Rb2CdO2 (space group I4/mmm) was studied in MACE-MPA-0 (machine-learned potential), where its lowest optical phonon frequency at Γ (imaginary shown as negative) equals 62.78 1/cm. Within DD-r²SCANH, Cs2PbZnF6 (space group Fm-3m) (on the lattice of Rb2PbZnF6) is found to have a computed electronic band gap of 7.79 eV. Within HSE06 hybrid DFT, Ti₂Sn (space group I4/mmm, tetragonal) (+1.2% shear deformation between [001] and [100]) (remark: without LO-TO splitting) is found to have a highest-frequency Γ mode without LO–TO splitting of 283 1/cm. In₃BiPt (space group Cm, monoclinic) was studied in r2SCAN meta-GGA, where its DOS within ~0.4 eV of EF equals 0.399 states/eV per atom and its ω_max(Γ) of the simulation cell equals 160.5 1/cm. Within r2SCAN meta-GGA, Na2SnCl5F (space group Cm) is found to have an electron effective mass of 0.65 m₀. BaReN₃ (space group Cmcm, orthorhombic) (using the BaMnN₃ cell parameters) was studied in DFT-LDA, where its DOS within ~0.2 eV of EF equals 0.278 states/eV per atom. LaMoO₄ (space group C2/c, monoclinic) was studied in DFT (PBEsol), where its magnetization M equals 0.16 Bohr magnetons per atom. Within r2SCAN meta-GGA, B4AsP3 (space group Cm) is found to have a ρ_calc of 3.605 g/cc, a mean NN distance of 1.971 angstrom, a lattice parameter a of 12.10 angstrom, a cell parameter along the b axis of 3.234 angstrom, a unit-cell parameter c of 5.602 angstrom and a lattice angle β of the conventional cell of 117.5 degrees. Within HSE06 hybrid DFT, SrPt₃Ga₄ (space group P4/mmm, tetragonal) is found to have a lowest optical phonon frequency at Γ (imaginary shown as negative) of 57.63 1/cm. Ag₂ZnSnTe₄ (space group I-4, tetragonal) was studied in SOGGA, where its B0 equals 49 GPa. Within DFT-LDA, FeNi₃Al₄ (space group P4/mmm, tetragonal) (+2.4% equibiaxial strain in (100), other strain components zero) is found to have a computed electronic band gap of 0.00 eV. Within HSE06 hybrid DFT, Cr2SnGe3 (space group Amm2) is found to have an average volume per atom of 14.7 Å³ per atom. Within MACE-MPA-0 (machine-learned potential), HfSn₃Zr₄N₂ (space group Fmmm, orthorhombic) (remark: without LO-TO splitting) is found to have a highest-frequency Γ mode without LO–TO splitting of 653 1/cm. Within HSE06 hybrid DFT, BaIrGe (space group P4/nmm) (-1.5% biaxial strain in the (001) plane) is found to have a computed electronic band gap of 0.00 eV. SnSi₅ (space group I-4m2, tetragonal) was studied in rMGGAC, where its computed electronic band gap equals 0.77 eV. Within r²SCAN+D3(BJ), SiAsS (space group P-1, triclinic) (+1.2% [100] uniaxial strain) is found to have a computed smallest direct gap of 2.119 eV. Cu₃GeS₄ (space group I-42m, tetragonal) was studied in r²SCAN+SOC, where its formation energy equals -0.45 eV atom⁻¹. Within PET-OMAD-S (machine-learned potential), SrMgAg₅ (space group I-4m2, tetragonal) (-0.75% [001] uniaxial strain) is found to have an elastic strain energy of 0.375 meV/atom and a longitudinal stress in uniaxial tension (+) or compression (−) of -0.816 GPa. Within PET-OMat-S+D3(BJ) (machine-learned potential), Sr2SSe (space group R3m) is found to have an average volume per atom of 28.6 Å³ per atom. hexagonal perovskite Ba₅Ta₄O₁₅ (-1.6% [1-100] uniaxial strain) was studied in r2SCAN meta-GGA, where its elastic strain energy equals 2.427 meV/atom and its longitudinal stress in uniaxial tension (+) or compression (−) equals -3.411 GPa. CuRhAl₂ (space group P4/mmm, tetragonal) was studied in DFT (PBEsol), where its DOS within ~0.4 eV of EF equals 0.362 states/eV per atom and its ω_max(Γ) of the simulation cell equals 345.7 1/cm. Cr3N (space group P6322) (-4.5% biaxial strain in the (0001) plane) was studied in PET-OMat-S (machine-learned potential), where its elastic strain energy equals 54.55 meV/atom and its mean in-plane stress σ∥ (positive = tensile) equals -20.25 GPa. Within r2SCAN meta-GGA, Ca₂AgCuS₄ (space group C2/m, monoclinic) is found to have a ρ_calc of 3.756 g/cc, a mean NN distance of 2.440 angstrom, a lattice parameter a of 7.752 angstrom, a cell parameter along the b axis of 10.81 angstrom, a unit-cell parameter c of 4.009 angstrom and a lattice angle β of the conventional cell of 91.46 degrees. BaBiSe₃ (space group C2/m, monoclinic) was studied in DFT (PBEsol), where its isotropic aggregate VS equals 1.464 km s⁻¹ and its Debye temperature ΘD from the average sound velocity equals 151.9 K. Y₃ZrTi₂N₆ (space group C2/m, monoclinic) was studied in vdW-DF3-opt1, where its average volume per atom equals 12.1 Å³ per atom. CdZn₃S₄ (space group R3m, rhombohedral) (under 3 GPa) was studied in HSE06 hybrid DFT (remark: without LO-TO splitting), where its highest-frequency Γ mode without LO–TO splitting equals 359 1/cm. LaScAu2O6 (space group P2/m) was studied in SevenNet-0 (machine-learned potential), where its average volume per atom equals 14.9 Å³ per atom. NaCaLuF₆ (space group P3, trigonal) was studied in DFT (PBEsol), where its formation energy equals -3.75 eV atom⁻¹. NiCu2Ag2 (space group Cm) was studied in DFT (PBEsol), where its aggregate compressional wave velocity VP equals 4.544 km s⁻¹, its isotropic aggregate VS equals 2.007 km s⁻¹ and its Debye temperature ΘD from the average sound velocity equals 284.8 K. Within DFT-LDA, AuIrSe₂ (space group R-3m, rhombohedral) is found to have a lowest optical phonon frequency at Γ (imaginary shown as negative) of 56.45 1/cm. Within HSE12, GaAl₅As₆ (space group C222, orthorhombic) (using the GaAl₅P₆ cell parameters) is found to have a computed smallest direct gap of 2.132 eV. ZnCdSn3O8 (space group Cm) was studied in r²SCAN+D3(BJ), where its average volume per atom equals 12.9 Å³ per atom.